DFT results

* In8Se5S3 (Pm): r2SCAN+rVV10 (remark: doubtful: it includes the strain energy of another functional's geometry) formation enthalpy -0.69 eV atom⁻¹
* GdFe4C (P6/mmm): PBE+U formation enthalpy -0.09 eV atom⁻¹
* Hg2MgSeTe2 (I-4m2): PBEsol formation enthalpy -0.37 eV atom⁻¹
* SiGa (P63mc): SCAN (remark: doubtful: it includes the strain energy of another functional's geometry) formation enthalpy 0.36 eV atom⁻¹